When ordered KMg0.5Zn0.5HF2 (I4/mmm, No. 139) is calculated with r²SCAN+rVV10, the formation energy from the elements is -2.3 eV/atom. We ran r²SCAN+rVV10 on Th2Sn5N2 (I4/mmm) and found that its formation energy from the elements is -0.8 eV/atom. When BiGa4Sb3 (P-43m, No. 215) is calculated with r2SCAN, the formation energy from the elements is -0.2 eV/atom. We ran r²SCAN+rVV10 on Cu3RbSe2 (C2, No. 5) and found that its formation energy from the elements is -0.5 eV/atom.